{"formula": "bare (101) surface of anatase TiO₂", "case": "Cl atom (in ClH2Si; bonded to Si, and to Ti of the surface) of reacted SiH2Cl2 (split into ClH2Si (on O and Ti) and Cl (on Ti)), surface concentration Γ = 0.86 nm⁻²", "xc": "PBEsol ΔSCF on r2SCAN+rVV10 geometries", "remark": "not checked against measurements; other products may be lower", "core-level Cl 2p3/2 binding-energy shift (relative to Cl bonded to Si in gaseous SiH2Cl2) [eV]": -1.50}
{"formula": "amorphous AlOF model", "case": "ligand transfer F* + SiBr4 → Br* + SiFBr3, which hands Br to a top Al atom (originally bonded to 4 F and 2 O), 1.39 nm^2 surface supercell", "xc": "transition-state theory on ωB97M-V//r2SCAN+rVV10", "remark": "r2SCAN+rVV10 missed its lab check on barriers; a lower path may exist; one site of one small amorphous model; the barrier may be largely the molecule's release from another site; the starting site has a lower form", "log10 of the rate of crossing the barrier in s⁻¹ (from the gas at 1 Torr, per free site, 150 °C)": -8.7, "log10 of the rate of crossing the barrier in s⁻¹ (from the gas at 1 Torr, per free site, 250 °C)": -7.0, "log10 of the rate of crossing the barrier in s⁻¹ (from the gas at 1 Torr, per free site, 350 °C)": -5.9, "log10 of the rate constant of crossing the barrier in s⁻¹ (from the adsorbed state, 150 °C)": -4.0, "log10 of the rate constant of crossing the barrier in s⁻¹ (from the adsorbed state, 250 °C)": -1.0, "log10 of the rate constant of crossing the barrier in s⁻¹ (from the adsorbed state, 350 °C)": 1.1}
{"formula": "ZrSiO4", "sg": "I41/amd", "case": "La on Zr's site next to N on O's site, charge +1, spin 1/2, about C1 symmetry, nucleus: La with 7 O at 2.29 to 2.47 Å and 1 N at 2.64 Å, part of the defect, 2.64 Å from the atom with the most spin", "xc": "HSE", "remark": "a lower, rearranged state exists", "net spin on the atom (in its Voronoi cell) [electrons]": 0.016, "net s spin on the atom (in its PAW sphere) [electrons]": 0.002, "net p spin on the atom (in its PAW sphere) [electrons]": 0.009, "net d spin on the atom (in its PAW sphere) [electrons]": 0.002, "net f spin on the atom (in its PAW sphere) [electrons]": 0.002}
{"formula": "amorphous InGaZnO_x (In/Ga/Zn molar ratio 4/1/1)", "case": "O atom (bonded to 2 In, 1 Ga and 1 Zn; 3.15 Å from the defect) at interstitial H (charge -1; as H on metal; nearest metals Zn at 1.7 Å, In at 1.8 Å, Ga at 2.8 Å, In at 3.3 Å and In at 3.4 Å)", "xc": "r²SCAN", "remark": "such values missed their lab check; a learned potential made the glass; usually not the lowest form at this charge", "quadrupole coupling C_Q of ¹⁷O [MHz]": -1.52, "field-gradient asymmetry η": 0.63}
{"formula": "near-interface V_O–F defect in an a-Al₂O₃/ML MoS₂ stack", "case": "1.5 Å into the a-Al₂O₃ from interface 1", "xc": "HISS", "remark": "one site in one model; shallow levels aren't counted", "stable charge across the gap of monolayer MoS2 [e]": 1}
{"formula": "solid Cr(C6H9)(C5H5)(CO)2 (C6H9 has SMILES C1=CCCC[CH-]1)", "case": "molecular crystal in the P21/c structure, primitive cell of 4 formula units", "xc": "PBE0-D4//rev-vdW-DF2", "remark": "the same calculation in rev-vdW-DF2 missed its lab check on differences between like compounds", "static sublimation energy (no vibrations) [kJ/mol]": 91.2, "sublimation enthalpy at 298 K [kJ/mol]": 85.9, "D4 dispersion part of the static sublimation energy [kJ/mol]": 97.1}
{"formula": "diffusion of the interstitial C along the coincidence interface of RuAl(110) with N-terminated TiN(111)", "case": "coincidence-site match of 13:21 surface cells, θ = 11.3°, TiN strain 1.7%, -1.2%", "xc": "r²SCAN", "remark": "this method missed its lab check; an idealized interface", "migration barrier (along [001]) [eV]": 1.85, "migration barrier (along [1-10]) [eV]": 1.85, "migration barrier in the easiest direction minus the bulk's [eV]": 0.13, "migration barrier in the easiest direction minus the bulk's, plus the segregation energy [eV]": -0.14}
{"formula": "transition state for N diffusion into Nb(110)", "case": "θ_N = 1.6 atoms/nm², between the lowest energy minima in the depth ranges 0–2.15 Å and 2.15–4.3 Å", "xc": "rev-vdW-DF2", "largest displacement of a host atom [Å]": 0.24, "strain energy of the host lattice [eV]": 0.77}
{"formula": "amorphous Ga-Zn oxide (Ga:Zn = 2:1)", "case": "O atom (bonded to 2 Ga and 1 Zn; 2.86 Å from the defect) at an O vacancy with one H 3.4 Å away (charge +1; as H on metal; the missing O was bonded to 2 Ga and 1 Zn; the metals nearest to the vacant site are Ga at 1.7 Å, Ga at 2.0 Å, Zn at 2.1 Å, Ga at 3.3 Å and Zn at 3.4 Å)", "xc": "r²SCAN", "remark": "not checked against measurements; a learned potential made the glass; without the cell's charged background, about 0.2 eV higher per unit of positive charge; with the core hole its sign may differ", "initial-state O 1s binding-energy shift (relative to its element's mean in the defect-free film) [eV]": 0.04, "initial-state O 1s binding-energy shift (relative to the same atom without the defect) [eV]": -0.07}
{"formula": "amorphous-phase WO₃", "case": "reaction W-O + HF → W-F + H-O of one molecule with one W-O bond, at one 1.71 Å bond picked for a low transition state, with the attacked W bonded to 5 O, and the leaving O to 1 W", "xc": "PBE0-D3(BJ) on r2SCAN+rVV10 geometries", "remark": "barely checked against measurements; a learned potential made the glass; its cells are open ones, with large voids; probably about 0.2 eV too low, to judge by coupled cluster on molecules; the search is unsure in glasses with a metal; the attacked bond doesn't fully break; a higher saddle may lie on the way", "transition-state energy (relative to the free gas and the empty glass) [eV]": -0.31, "activation barrier (from the molecule's lowest state beside the bond) [eV]": 0.00}
{"formula": "cubic scandia", "sg": "Ia-3, cubic", "case": "Arᵢ defect", "xc": "r²SCAN", "remark": "the guest may have taken a host atom's site", "Bader charge of the Ar atom (defect charge +2) [e]": -0.04}
{"formula": "Sc in place of one Ni atom 3.8 Å below the Ni-terminated δ-Ni2Si(100) surface", "case": "axes b < a < c", "xc": "BEEF-vdW on rescaled rev-vdW-DF2 geometries", "remark": "the same calculation in rev-vdW-DF2 missed its lab check on pure metals; the clean slab may be magnetic; a whole plane shifted sideways, so it may depend on the slab's size", "substitution energy (Sc taken from solid Sc, Ni returned to ferromagnetic solid Ni) [eV]": 0.74}
{"formula": "HfZrO4", "sg": "Pc", "case": "Au on Hf's site, net spin 0 μB at charge -3 and 1 μB at charge -4", "xc": "HISS", "remark": "it has rearranged away from the named sites; one charge is never the lowest (negative U)", "mass-weighted displacement ΔQ between the charge states (-3/-4) [amu^½ Å]": 6.33, "largest displacement of an atom between the charge states (-3/-4) [Å]": 0.58}
{"formula": "zirconium dioxide", "sg": "Pca2₁, orthorhombic", "case": "polar orthorhombic cell, lattice parameters b < c < a, shear along [001] on (110), other stresses fully relaxed", "xc": "r²SCAN", "volume change (at 1.4% shear strain) [%]": 0.0, "volume change (at 3.5% shear strain) [%]": 0.1, "volume change (at 5.2% shear strain) [%]": 0.3, "volume change (at 6.1% shear strain) [%]": 0.4, "volume change (at 7% shear strain) [%]": 0.5, "volume change (at 7.9% shear strain) [%]": 0.8}
{"formula": "cadmium telluride", "sg": "F-43m, cubic", "case": "Sn substituting for Cd at the Te core of a 30° Shockley partial, b = 1/6⟨112⟩, ξ ∥ ⟨110⟩, slip plane (111), lowest-energy core configuration found, one defect every 18.5 Å along the line", "xc": "r²SCAN", "distance from Sn to its nearest atom (in the bulk, charge +1) [Å]": 2.94, "Löwdin charge of Sn (in the bulk, charge +1) [e]": 0.29, "Hirshfeld moment of Sn (in the bulk, charge +1) [μB]": 0.13}
{"formula": "diamond-cubic Ge", "sg": "Fd-3m", "case": "As on Ge's site next to a vacancy of Ge, net spin 1 μB at charge 0 and 0 μB at charge -1", "xc": "HSE", "remark": "the spin is unsure; depends on the cell's size; from an extrapolated curve; such barriers missed their lab check, and real ones can be far lower", "classical capture barrier from the configuration-coordinate curves (hole capture at charge -1) [eV]": 0.06}
{"formula": "tetragonal STO", "sg": "I4/mcm, tetragonal", "case": "Cr_Ti defect, q = -1, S = 3/2, approximately C1 symmetry", "xc": "PBEsol on HSE06 geometries", "remark": "some of the distortion may be the host's own; its structure isn't quite that of the measured centre", "net spin on all the Cr atoms [electrons]": 2.49, "net spin on all the O atoms [electrons]": 0.21, "net spin on all the Sr atoms [electrons]": 0.02, "net spin on all the Ti atoms [electrons]": 0.28}
{"formula": "the gas-phase protolysis Cu(acac)2 + H2O2 → Cu(acac)(OOH) + Hacac", "case": "Hacac: acetylacetone (enol), acac: acetylacetonate", "xc": "collision-limit rate theory on PW6B95-D3(BJ)//ωB97X-D3(BJ)", "remark": "the same calculation in ωB97M-V missed its lab check on rates; no saddle was found, and the real rate may be far lower", "log10 of an upper bound on the rate constant in cm³ molecule⁻¹ s⁻¹ (100 °C, high-pressure limit)": -18.2, "log10 of an upper bound on the rate constant in cm³ molecule⁻¹ s⁻¹ (200 °C, high-pressure limit)": -15.9, "log10 of an upper bound on the rate constant in cm³ molecule⁻¹ s⁻¹ (300 °C, high-pressure limit)": -14.4, "log10 of an upper bound on the rate constant in cm³ molecule⁻¹ s⁻¹ (400 °C, high-pressure limit)": -13.3}
{"formula": "polar o-HfO₂ co-doped on the cation sublattice with Sc (6.25%) and P (6.25%)", "case": "zero pressure, one Hf₂₈Sc₂P₂O₆₄ SQS", "xc": "r²SCAN", "remark": "not checked against measurements", "lattice constant a [Å]": 5.292, "lattice constant b [Å]": 5.013, "lattice constant c [Å]": 5.056}
{"formula": "dangling bond of O3≡Si• type near the Si(110)/SiO₂ interface", "case": "4.3 Å into the amorphous SiO2 from interface 2, total charge 0, reaction: Si-H + HF → Si-F + H2", "xc": "r²SCAN", "remark": "one path at one site in one model; the reactants have a lower arrangement; not checked against measurements", "energy of the initial state relative to the neutral passivated site alone and HF in the gas [eV]": 0.00}
{"formula": "InGaZnO4 (R3m) with V on 11.1% of the Zn sites (1.4×10²¹ cm⁻³)", "case": "crystal with Ga and Zn in separate layers, periodic array of neutral dopants, at the undoped r2SCAN lattice, no spin-orbit coupling", "xc": "LAK on r2SCAN geometries", "remark": "not checked against measurements", "band velocity relative to the undoped band's (corrected for the array's band folding, at the Fermi surface)": 0.98, "spectral weight kept by the unfolded band (at the Fermi surface) [%]": 97, "share of the band on V (at the Fermi surface) [%]": 1.8, "share of the band on the replaced atom before doping (at the Fermi surface) [%]": 0.9}
{"formula": "amorphous InGaZnO_x (In/Ga/Zn molar ratio 1/4/1)", "case": "O atom (bonded to 3 Ga; 2.82 Å from the defect) at an O vacancy holding one H (charge +1; as H on metal; the missing O was bonded to 1 In and 2 Ga; nearest metals Ga at 2.0 Å, In at 2.1 Å, Ga at 2.2 Å, Ga at 3.1 Å and In at 3.6 Å)", "xc": "HSE06 on r2SCAN geometries", "remark": "such values missed their lab check; a learned potential made the glass", "quadrupole coupling C_Q of ¹⁷O [MHz]": 4.72}
{"formula": "wurtzite gallium(III) nitride", "sg": "P6₃mc, hexagonal", "case": "(P_N–F_N) defect complex, charge +1, spin 1/2, about C1 symmetry, nucleus: Ga with 3 N at 1.94 Å and 1 P at 2.25 Å, 3.6 Å from the atom with the most spin", "xc": "DD-PBE0 on HSE06 geometries", "remark": "this charge is never the stable one; the isotropic part lacks core polarization", "isotropic ⁶⁹Ga hyperfine coupling a [MHz]": 43.2, "axial ⁶⁹Ga hyperfine coupling b (A∥ = a + 2b) [MHz]": 2.71}
{"formula": "gaseous Co(cyclo[C(CH2CH2)CHCHCHCH])(EtCp)", "xc": "ωB97M-V//ωB97X-D3(BJ)", "remark": "a species has a lower, rearranged form", "ground-state spin multiplicity": 3}
{"formula": "2H-MoTe2", "sg": "P63/mmc", "case": "interstitial Al", "xc": "r2SCAN+rVV10 with HSE06 band edges", "remark": "a lower state may be missing; such peaks were too low in GaN", "emission peak if radiative (electron capture at charge 0) [eV]": 0.58}
{"formula": "interstitial C near the interface of SiO2 on 4H-SiC(1-100)", "case": "1.0 Å into the amorphous SiO2 from interface 2, bonded to 1 C + 1 O at charge +2, bonded to 1 C + 1 O + 1 Si at charge -2, Fermi level at the VBM of 4H-SiC, against graphite", "xc": "HSE", "remark": "one site in one model; includes a wider rearrangement of the stack; the defect moves or rebonds away from this site; not converged with the cell's size; not checked against measurements", "formation energy (charge 0) [eV]": 1.16}
{"formula": "a single S adatom on bare CoSi2(111), ending in a Si-Co-Si trilayer", "xc": "r2SCAN+rVV10", "distance to the nearest Co atom (at its lowest site) [Å]": 2.25, "height above the clean surface's outermost atom (at its lowest site) [Å]": 1.44, "Bader charge (at its lowest site) [e]": -1.00, "magnitude of its Hirshfeld spin moment (at its lowest site) [μB]": 0.00}
{"formula": "amorphous In-Zn mixed oxide with a molar In-to-Zn ratio of 1:5", "case": "O atom (bonded to 1 In and 3 Zn; 3.15 Å from the defect) at an O vacancy (charge +2; the missing O was bonded to 4 Zn; nearest metals Zn at 2.0 Å, Zn at 2.1 Å, Zn at 2.3 Å, Zn at 2.5 Å and Zn at 3.3 Å)", "xc": "r²SCAN", "remark": "such values missed their lab check; a learned potential made the glass; includes a lasting rearrangement of the glass", "quadrupole coupling C_Q of ¹⁷O [MHz]": -1.95, "field-gradient asymmetry η": 0.55}
{"formula": "Ti_Al at the CSL interface between Al₃Sc(111) and wurtzite AlN(000-1) with N termination of the AlN", "case": "areal solute density 1/1.16 nm⁻², commensurate 4:13 surface cells, θ = 13.9°, ε(AlN) = 3.2%, 3.2%", "xc": "RPBE", "remark": "the same calculation in r2SCAN missed its lab check; an idealized interface, with no sites tried inside the AlN; the conductor would break within itself first; the fracture surfaces are metastable", "Rice-Wang change in the work of separation per solute atom (negative if embrittling) (solute on the Al3Sc fracture surface) [eV]": 0.54}
{"formula": "the reaction Rh(hfac)(CO)2* → Rh(hfac)(CO)* + CO* on Rh(111) precovered with 7.6 H per nm²", "case": "1.57 nm² cell, hfac: hexafluoroacetylacetonate", "xc": "harmonic transition-state theory on optB88-vdW//rev-vdW-DF2", "remark": "the same calculation in rev-vdW-DF2 missed its lab check on clean surfaces' barriers; the barrier may be too high, as the path starts above the reactants' lowest state; may be too fast, as any rise to the separated fragments isn't counted", "log10 of the forward rate constant in s⁻¹ (200 °C)": 9.3, "log10 of the forward rate constant in s⁻¹ (300 °C)": 9.9, "log10 of the forward rate constant in s⁻¹ (400 °C)": 10.3, "log10 of the reaction probability per collision from the gas (300 °C, if the layer doesn't block it)": 0.0}
{"formula": "hydroxylated α-Al2O3(0001), with 15.3 bridging OH per nm²", "case": "band of the antisymmetric C-H stretch of CH3 bonded to Si (6 modes per cell) at the reacting site before the step O-SiMe3* + Al2Me6 → O-Al2Me5* + SiMe4 (earlier: SiMe3(NMe2) binds at O-H and loses NMe2 as HNMe2), 1.4 nm² cell", "xc": "GGA-PBEsol", "mean length of the stretching bonds [Å]": 1.105}
{"formula": "4H-SiC", "sg": "P63mc", "case": "As on Si's site next to Cl on C's site, on the hexagonal site of C and the hexagonal site of Si, net spin 0 μB at charge 0 and 1 μB at charge -1", "xc": "HISS", "remark": "depends on the cell's size; such values missed their lab check", "emission width at 0 K (hole capture at charge -1) [eV]": 0.47}